Task: estimate the HSE06@PBE result for Al₂B₃N₄P in Cm.
Answer: calculated smallest valence-to-conduction band gap at the same k-point 1.953 eV

Task: estimate the GGA-PBEsol result for WS₃ in P4/ncc.
Answer: formation energy per atom -0.4 eV atom⁻¹